At the PBE+D3(BJ) level, 1T-vanadium diselenide (space group #164) (at the lattice parameters of PtSe$_{2}$) shows a calculated band gap of 0.0 eV.
At the PBEsol level, rutile-type iridium oxide (under biaxial strain of +1.5% in the (001) plane) (remark: without LO-TO splitting) shows a highest Γ-point phonon frequency of 726 cm-1. In the lab, unstrained IrO2 (rutile, P42/mnm) shows a highest zone-centre phonon of 752 cm⁻¹ (A1g, highest of Raman-active modes only, Raman scattering).